Computed values

Formula, Case, Method, Remark, Forward intrinsic coercive field (maximum-slope estimate from the switching path) [MV/cm], "Theoretical intrinsic coercivity from the steepest slope of the polarization-reversal path, backward [MV/cm]"
wurtzite GaN with Zn on 33.3% of the cation sites and Nb on 16.7% of the cation sites, "stress-free, one quasi-random Ga24Zn16Nb8N48 cell, uniform polarization reversal through the layered hexagonal structure", LDA, the same calculation in r2SCAN+rVV10 missed its lab check; real films switch at far lower fields, 16.6, 20.1
polar orthorhombic (Pca21) ZrO₂ with Ba on 6.25% of the cation sites and compensating vacancies on 3.12% of the O sites, "stress-free, one quasi-random Zr30Ba2O62 cell, uniform polarization reversal with oxygen crossing the cation planes, through Pbcm", r2SCAN, the same calculation in r2SCAN+rVV10 missed its lab check; real films switch at far lower fields, 14.9, 14.9
polar orthorhombic (Pca21) HfO2 with Ti on 6.25% of the cation sites, "stress-free, one quasi-random Hf30Ti2O64 cell, uniform polarization reversal with oxygen crossing the cation planes, through Pbcm", LDA, the same calculation in r2SCAN+rVV10 missed its lab check; real films switch at far lower fields, 18.3, 18.3
polar orthorhombic (Pca21) Hf₀.₅Zr₀.₅O₂ with Ni on 9.38% of the cation sites and compensating vacancies on 4.69% of the O sites, "stress-free, one quasi-random Zr15Hf14Ni3O61 cell, uniform polarization reversal with oxygen crossing the cation planes, through Pbcm", r2SCAN+rVV10, this method missed its lab check; real films switch at far lower fields, 21.8, 10.7
polar orthorhombic (Pca21) ZrO2 with Ti on 6.25% of the cation sites, "(111) film at +1% biaxial strain, one quasi-random Zr30Ti2O64 cell, uniform polarization reversal with the polar and spacer layers swapping roles", r2SCAN, the same calculation in r2SCAN+rVV10 missed its lab check; real films switch at far lower fields, 7.9, 8.0
Ce-substituted polar orthorhombic HfO₂ (12.5% of cation sites) with plane-by-plane dopant filling of adjacent cation planes normal to the Pca2_1 c axis, "stress-free, Hf28Ce4O64 cell, uniform polarization reversal with the polar and spacer layers swapping roles", PBEsol, the same calculation in r2SCAN+rVV10 missed its lab check; another path to the same state is lower; real films switch at far lower fields, 13.8, 13.8
polar orthorhombic (Pca21) HfO₂ with Sc on 12.5% of the cation sites and F on 6.25% of the anion sites, "stress-free, one quasi-random Hf28Sc4O60F4 cell, uniform polarization reversal with oxygen crossing the cation planes, through Pbcm", LDA, the same calculation in r2SCAN+rVV10 missed its lab check; real films switch at far lower fields, 17.1, 17.3
ZrO₂ (Pca2₁) doped with Si at 6.25% of the cation sublattice, "(001) film at -1% biaxial strain, one quasi-random Zr30Si2O64 cell, uniform polarization reversal through the tetragonal structure", LDA, the same calculation in r2SCAN+rVV10 missed its lab check; real films switch at far lower fields, 10.4, 14.4
Ce-substituted polar orthorhombic ZrO₂ (6.25% of cation sites) with plane-by-plane dopant filling of adjacent cation planes normal to the Pca2_1 c axis, "stress-free, Zr30Ce2O64 cell, uniform polarization reversal with oxygen crossing the cation planes, through Pbcm", r2SCAN, the same calculation in r2SCAN+rVV10 missed its lab check; real films switch at far lower fields, 13.9, 13.9
polar orthorhombic (Pca21) HfO2 with Ce on 6.25% of the cation sites, "(001) film at -2% biaxial strain, one quasi-random Hf30Ce2O64 cell, uniform polarization reversal with oxygen crossing the cation planes, through Pbcm", r2SCAN+rVV10, this method missed its lab check; real films switch at far lower fields, 19.9, 19.8
polar orthorhombic (Pca21) HfO₂ with Nd on 6.25% of the cation sites and compensating vacancies on 1.56% of the O sites, "stress-free, one quasi-random Hf30Nd2O63 cell, uniform polarization reversal with oxygen crossing the cation planes, through Pbcm", LDA, the same calculation in r2SCAN+rVV10 missed its lab check; real films switch at far lower fields, 19.0, 18.5
wurtzite Zn₀.₆₇Mg₀.₃₃O alloyed with Sr at 8.33% of the cation sites, "stress-free, one quasi-random Zn28Mg16Sr4O48 cell, uniform polarization reversal through the layered hexagonal structure", PBEsol, the same calculation in r2SCAN+rVV10 missed its lab check; real films switch at far lower fields, 12.3, 13.3